Compound & Symmetry & Case & Method & Result \\
\hline
Y2NiZnSi2 & Pmm2, No. 25 & under 2.5 GPa pressure & r2SCAN & maximum first-shell bond length around zinc 2.365 Å; change in cell volume -2.404 % \\
Y2RuNiZn & Imm2, No. 44 & (001) in-plane biaxial strain of -1% & r2SCAN & maximum first-shell bond length around zinc 2.610 Å; lattice strain Δd/d0 of the (001) planes 0.962 % \\
ordered RuCuZn1.5Cd0.5 & Fmmm, No. 69 & (001) in-plane biaxial strain of -1% & r2SCAN & maximum first-shell bond length around zinc 2.845 Å; lattice strain Δd/d0 of the (001) planes 0.871 % \\
Cu2ZnSiS2Se2 & Fmm2, No. 42 & (001) in-plane biaxial strain of -2% & HSE06 & maximum first-shell bond length around zinc 2.442 Å; lattice strain Δd/d0 of the (001) planes 2.316 % \\
Zn3Se2Te & Imm2 & +1.5% biaxial strain in the (001) plane & r2SCAN & maximum first-shell bond length around zinc 2.646 Å; lattice strain Δd/d0 of the (001) planes -1.751 % \\
CdMgZnSSe2 & Cc & +0.75% uniaxial strain along [010] & r2SCAN & maximum first-shell bond length around zinc 2.472 Å; mean ε_trans -0.255 % \\
BaZnO2 & Cmcm & +1% biaxial strain in the (010) plane & r2SCAN & maximum first-shell bond length around zinc 2.016 Å; lattice strain Δd/d0 of the (010) planes -0.738 % \\
HgZnS2 & Pna21 & - & HSE06 & maximum first-shell bond length around zinc 2.359 Å \\
ZnN6 & P2_1/c, No. 14 & (100) in-plane biaxial strain of +1% & r2SCAN+D3(BJ) & maximum first-shell bond length around zinc 2.034 Å \\